Mg2Rh3Ge2 (R-3m), v_Ge (q = 0) center, 28-atom simulation cell / PBEsol / density of states within about 0.4 eV of the Fermi energy: 0.455 states/eV per atom
HfSnPtSe6, Pb_Sn center in a sheet, 1/4 substitution / MS1 / ionisation energy: 5.9 eV
Co5Pd (P-3m1), (10-10) surface, 6.6 Å film / HSE06 (remark: doubtful: the cells may be in different spin or electronic states, so their differences needn't come from the stated change) / density of states within about 0.2 eV of the Fermi energy: 0.279 states/eV per atom / spin polarization near E_F: -12.45 % / maximum spin magnetic moment on a single atom: 2.317 μ_B
Li4SrBi2 (C2/m) / LDA / average volume per atom: 23 A^3/atom
K3ZnF6 (P-1), O_F center (site 1 of 3), 1/18 substitution / PBEsol / density of states within about 0.4 eV of the Fermi energy: 0.547 states/eV per atom
Cs3Li3As2 (R-3m), Pb_Li center, 1/12 substitution / PBEsol / average distance from the dopant site to its 2 nearest neighbors: 2.776 Å / relative change in volume per atom: 2.724 %
NbW3S6Te2 (Cm), v_S (q = 0) center (site 4 of 6), 24-atom simulation cell / r2SCAN+D3(BJ) / avg. 1NN radial relaxation around the defect (+ outward, − inward): -0.039 Å / displacement d_max of the most displaced host atom: 0.059 Å
Hf2Ir2Co2ZnIn (P-4m2) / PBEsol / net magnetization: 0.1 μB per atom
In2Ga6Se7S (P3m1) / r2SCAN+D3(BJ) / a: 3.794 Å / c-axis lattice parameter: 32.59 Å
CrGe (P6/mmm), (10-10) surface, 10.0 Å film / HISS (remark: doubtful: it includes the strain energy of another functional's geometry) / γ_surf: 1.8 J/m2
YSc2Pd3 (P4/mmm), (110) surface, 9.4 Å film / r2SCAN / density of states within about 0.2 eV of the Fermi energy: 0.563 states/eV per atom
LaSe2 (lanthanum diselenide) (P21/c), (001)-oriented surface, film thickness 16.8 Å / LDA / ionisation energy: 4.8 eV
Mo2CuAl9 (P312), neutral Cu-on-Mo antisite (next to 12 Al), 36-atom cell / HSE06 / density of states within about 0.4 eV of the Fermi energy: 0.280 states/eV per atom
AlSI (Pmn21) / r2SCAN+D3(BJ) / incompressibility: 18 GPa
Fe3As (P63/mmc), (0001)-oriented surface, film thickness 4.2 Å / r2SCAN+rVV10 / work function: 4.5 eV
NbMoCr2N2 (P4mm), Nb_Cr (q = 0) center (site 2 of 2), 24-atom simulation cell / r2SCAN / density of states within about 0.4 eV of the Fermi energy: 0.408 states/eV per atom